Computed values

At the DD-r2SCAN level, a nitrogen–platinum defect pair (NSi–PtSi) in diamond cubic elemental silicon (net spin 0 μB at charge +1 and 1 μB at charge 0) (remark: one charge is never the lowest (negative U); such barriers missed their lab check, and real ones can be far lower) shows a nonradiative electron capture barrier in the Marcus approximation, charge state +1 before capture of 0.58 eV and a Marcus barrier for valence-band hole capture by the 0 charge state of 0.33 eV.